Simulation summary

* CH6O8P2Pu in P21/c: r²SCAN+rVV10 mean Bader basin volume (Pu) 15.4 Å³, mean Bader basin volume (H) 3.1 Å³, mean Bader basin volume (C) 12.5 Å³, mean Bader basin volume (P) 3.3 Å³, mean Bader basin volume (O) 15.1 Å³
* Cs2SnVBr6 in No. 225: DFT-HSE06 calculated least direct gap 3.33 eV, calculated band gap with spin-orbit coupling 3.23 eV
* V4OF11 in P1: r²SCAN+U volume 13 Å³/atom
* TiMoAs4 in Cm: DFT-r2SCAN bulk modulus 128 GPa
* Ba3ZrV2O9 in No. 5: r²SCAN+U electrons per atom (filled shells, O 2p) 5.1, band centre from the valence band top (filled shells, O 2p) -3.14 eV
* TaPd3Au4 in No. 12: DFT-r2SCAN unscreened plasma energy of free electrons 3.79 eV, least unscreened plasma energy over polarisations 3.17 eV, sunlight absorbed by an opaque piece 39 %, daylight through a 10 nm film 14 %, width of hyperbolic range 0.00 eV, mean interband ε2 from 800 to 2500 nm 41
* La2HgOsO8 in C2/m: DFT-r2SCAN energy above hull 24 meV/atom, cohesive energy 5.33 eV/atom, density 7.35 g/cm³, formation energy with spin-orbit coupling -2.069 eV/atom
* LiBaLaS3 in No. 62: DFT-r2SCAN electron density of states mass 0.83 m_e, effective density of conduction states at 300 K 1.9e+19 per cm³, distance to the next conduction band 0.38 eV, hole mass 1.4 m_e, hole density of states mass 1.6 m_e, effective density of valence states at 300 K 4.9e+19 per cm³